{"formula": "bare W(110) slab", "case": "reaction [C6H6N]* + HfI4 → I* + [C6H6N]HfI3* at a full inhibitor layer of aniline (bound by aniline → C6H6N* + ½ H2; 2.7 per nm²), 1.48 nm² cell", "xc": "optB88-vdW//r2SCAN+rVV10", "remark": "not checked against measurements; the top may be a constrained point on the way into the layer", "ETS − E(separated reactants) [eV]": -0.88}